{"compound": "ScAu2Ga", "space_group": "Fm-3m", "method": "r2SCAN meta-GGA", "density [g/cm3]": 11.93, "E_coh [eV atom⁻¹]": 4.06, "DOS(EF) [per eV per atom]": 0.41}
{"compound": "Ba2AgO2Cl", "space_group": "R-3m", "method": "r2SCAN+rVV10", "density [g/cm3]": 4.87, "energy relative to competing phases [meV per atom]": 21, "E_coh [eV atom⁻¹]": 4.72}
{"compound": "FeSi31", "space_group": "I-43m", "method": "r2SCAN meta-GGA", "density [g/cm3]": 2.41, "energy relative to competing phases [meV per atom]": 107, "E_coh [eV atom⁻¹]": 4.59}
{"compound": "Ti3PbC", "space_group": "Pm-3m", "system": "no spin", "method": "r2SCAN+rVV10", "density [g/cm3]": 7.86, "E_coh [eV atom⁻¹]": 5.64, "DOS(EF) [per eV per atom]": 0.816}
{"compound": "Ba2CuO2Cl", "space_group": "R-3m", "method": "r2SCAN+rVV10", "density [g/cm3]": 4.56, "energy relative to competing phases [meV per atom]": -11, "E_coh [eV atom⁻¹]": 4.98}
{"compound": "ThCr2Si2-type SrCo2Si2", "method": "r2SCAN+rVV10", "density [g/cm3]": 5.34, "energy relative to competing phases [meV per atom]": -9, "E_coh [eV atom⁻¹]": 4.78, "DOS(EF) [per eV per atom]": 0.32}
{"compound": "cubic antiperovskite Ba3SnO", "method": "r2SCAN+rVV10", "density [g/cm3]": 5.65, "energy relative to competing phases [meV per atom]": -69, "E_coh [eV atom⁻¹]": 4.27, "DOS(EF) [per eV per atom]": 0.02}
{"compound": "Zr2Ir2Cd", "space_group": "Immm", "method": "r2SCAN meta-GGA", "density [g/cm3]": 11.94, "energy relative to competing phases [meV per atom]": 123, "E_coh [eV atom⁻¹]": 5.99, "DOS(EF) [per eV per atom]": 0.64}
{"compound": "La2SbSe", "space_group": "P4/mmm", "method": "r2SCAN+rVV10", "density [g/cm3]": 6.29, "energy relative to competing phases [meV per atom]": 18, "E_coh [eV atom⁻¹]": 5.38, "DOS(EF) [per eV per atom]": 0.41}
{"compound": "LiRhIn2", "space_group": "Fm-3m", "method": "r2SCAN meta-GGA", "density [g/cm3]": 8.35, "energy relative to competing phases [meV per atom]": -20, "E_coh [eV atom⁻¹]": 3.45, "DOS(EF) [per eV per atom]": 0.35}
{"compound": "Sr2AuO2I", "space_group": "R-3m", "method": "r2SCAN+rVV10", "density [g/cm3]": 6.02, "energy relative to competing phases [meV per atom]": 37, "E_coh [eV atom⁻¹]": 4.57}
{"compound": "beta-lithium orthophosphate", "space_group": "Pmn21", "method": "r2SCAN meta-GGA", "density [g/cm3]": 2.51, "energy relative to competing phases [meV per atom]": -151, "E_coh [eV atom⁻¹]": 5.02, "lab value": "density 2.46 g/cm³ (lithiophosphate, measured specific gravity)"}
{"compound": "HfSi31", "space_group": "I-43m", "method": "r2SCAN meta-GGA", "density [g/cm3]": 2.64, "energy relative to competing phases [meV per atom]": 127, "E_coh [eV atom⁻¹]": 4.65}
{"compound": "BaAlGeH", "space_group": "P3m1", "method": "DFT (PBEsol)", "density [g/cm3]": 4.78}
{"compound": "Y3Os8B6", "space_group": "Fmmm", "method": "r2SCAN+rVV10", "density [g/cm3]": 13.45, "energy relative to competing phases [meV per atom]": 50, "E_coh [eV atom⁻¹]": 7.44, "DOS(EF) [per eV per atom]": 0.61}
{"compound": "Ga27BiAs26", "space_group": "F-43m", "method": "DFT (PBEsol)", "density [g/cm3]": 5.41}
{"compound": "La2SnTe", "space_group": "P4/mmm", "method": "r2SCAN+rVV10", "density [g/cm3]": 6.29, "energy relative to competing phases [meV per atom]": 12, "E_coh [eV atom⁻¹]": 5.04, "DOS(EF) [per eV per atom]": 0.27}
{"compound": "Pa3Al", "space_group": "I4/mmm", "method": "r2SCAN+rVV10", "density [g/cm3]": 13.33, "energy relative to competing phases [meV per atom]": 35, "E_coh [eV atom⁻¹]": 6.20, "DOS(EF) [per eV per atom]": 1.56}
{"compound": "Sc3GaO", "space_group": "Pm-3m", "method": "r2SCAN+rVV10", "density [g/cm3]": 4.53, "energy relative to competing phases [meV per atom]": -36, "E_coh [eV atom⁻¹]": 5.38, "DOS(EF) [per eV per atom]": 0.57}
{"compound": "BaGaGeH", "space_group": "P3m1", "method": "r2SCAN+rVV10", "density [g/cm3]": 5.57, "energy relative to competing phases [meV per atom]": -38, "E_coh [eV atom⁻¹]": 3.55}
{"compound": "SrAlSiH", "space_group": "P3m1", "method": "r2SCAN+rVV10", "density [g/cm3]": 3.15, "energy relative to competing phases [meV per atom]": -57, "E_coh [eV atom⁻¹]": 3.75}
{"compound": "CaIr2Si2", "space_group": "I4/mmm", "method": "r2SCAN+rVV10", "density [g/cm3]": 9.66, "energy relative to competing phases [meV per atom]": -118, "E_coh [eV atom⁻¹]": 6.41, "DOS(EF) [per eV per atom]": 0.26}
{"compound": "LiSc2Tc", "space_group": "Fm-3m", "method": "r2SCAN meta-GGA", "density [g/cm3]": 4.56, "energy relative to competing phases [meV per atom]": 69, "E_coh [eV atom⁻¹]": 4.05, "DOS(EF) [per eV per atom]": 0.51}
{"compound": "ThMg2Ge2", "space_group": "P4/mmm", "method": "r2SCAN meta-GGA", "density [g/cm3]": 6.60, "energy relative to competing phases [meV per atom]": 49, "E_coh [eV atom⁻¹]": 3.95, "DOS(EF) [per eV per atom]": 0.32}